First-principles data

- a free-standing (110) film of 8 cation layers cut from monoclinic (P21/c) HfO2, at +3% biaxial strain, bare: PBEsol on r2SCAN+rVV10 geometries (remark: not checked against measurements) surface energy (mean of both faces, relative to the equally strained crystal) 1.44 J/m², energy relative to the bulk monoclinic (P21/c) phase without strain 514.0 meV per cation, energy of the equally strained crystal that it was cut from relative to the bulk monoclinic (P21/c) phase without strain 63.4 meV per cation, magnitude of the difference between its faces' vacuum levels 0.00 eV
- isolated slab of 6 cation layers cleaved from bulk rutile TiO$_{2}$ (P42/mnm) along the (100) plane, 1 adsorbed H$_{2}$O per face in a 2×2 cell (54 Å²): r2SCAN on r2SCAN+rVV10 geometries (remark: the same calculation in r2SCAN+rVV10 missed its lab check) surface energy (mean of both faces, relative to the crystal and free H2O at 0 K) 0.58 J/m², energy change from the bare film (per H2O taken up, negative if favorable) -1.155 eV
- substrate-free ZrO$_{2}$ film with a thickness of 6 cation layers, cut parallel to the (001) plane of the polar Pca21 crystal, polar axis ∥ c, biaxial strain ε = -3%, 1 × (OH⁻ on the +P face, H⁺ on the −P face) added per 25 Å² surface cell: one-shot HSE06 on r2SCAN+rVV10 orbitals and geometries (remark: not checked against measurements) surface energy (mean of both faces, relative to the equally strained crystal and free H2O at 0 K) 1.17 J/m², energy relative to the bulk monoclinic (P21/c) phase without strain and free H2O at 0 K 453.9 meV per cation, energy of the equally strained crystal that it was cut from relative to the bulk monoclinic (P21/c) phase without strain 147.2 meV per cation
- substrate-free Hf$_{0.5}$Zr$_{0.5}$O$_{2}$ film with a thickness of 6 cation layers, cut parallel to the (100) plane of the polar Pca21 crystal, polar axis along c, alternating Hf and Zr planes, 2 HF adsorbed per 26 Å² surface cell on each side: one-shot HSE06 on r2SCAN+rVV10 orbitals and geometries (remark: not checked against measurements) surface energy (mean of both faces, relative to the crystal and free HF at 0 K) -0.80 J/m², energy relative to the bulk monoclinic (P21/c) phase and free HF at 0 K -146.6 meV per cation, energy of the crystal that it was cut from relative to the bulk monoclinic (P21/c) phase 66.1 meV per cation, energy change from the bare film (per HF taken up, negative if favorable) -1.793 eV
- TiSi (titanium silicide) (#62), (2 1 0) slab, outer planes as cut: Ti2/Si2/Si2/Ti2 at depths of 0.0/0.1/1.8/1.9 Å, axes: 6.5 × 3.6 × 5.0 Å: optB88-vdW//rev-vdW-DF2 (remark: not checked against measurements) surface energy 2.58 J/m²
- TiN (titanium nitride) (#225), (1 0 0) slab, no reconstruction: RPBE on rescaled PBEsol geometries (remark: not checked against measurements) surface energy 1.04 J/m²
- ScSi (scandium silicide) (#63), (1 3 0) slab, outer planes as cut: Sc/Si/Si/Sc at depths of 0.0/0.4/1.7/2.1 Å, axes: 4.0 × 9.9 × 3.7 Å: RPBE//rev-vdW-DF2 (remark: not checked against measurements) surface energy 2.00 J/m²
- CoSi$_{2}$ (cobalt silicide), (1 3 2) slab, fluorite-type, no reconstruction, stepped surface with (111) terraces ending in a full Si-Co-Si layer, edge termination ranked most stable by PBEsol at the midpoint of the chemical potential range, minimum coordination number 5 (on Si), 1 extra Si atom per period with respect to the crystal and its terraces: r2SCAN+rVV10 on rescaled PBEsol geometries (remark: not checked against measurements) surface energy (chemical potentials midway between the pure elements' limits) 2.23 J/m²